Crystal  Symmetry  Theory  κ_lat along the a axis at 300 K from the phonon Boltzmann equation in r2SCAN [W/(m K)]  b-axis lattice thermal conductivity at 300 K from the Boltzmann transport equation with r2SCAN [W/(m K)]  Lattice thermal conductivity along [001] at 300 K obtained by solving the BTE with r2SCAN force constants [W/(m K)]  Thermal-conductivity-weighted median phonon mean free path at 300 K from r2SCAN BTE calculations [nm]  Average lattice thermal conductivity κL at 300 K without isotope scattering (Boltzmann transport equation, r2SCAN) [W/(m K)]  r2SCAN BTE 4ph share of heat-carrying phonon scattering at T = 300 K [%]
CaSi2B2O8  P-1  r2SCAN  4.50  4.08  3.95  10.6  4.16  7.4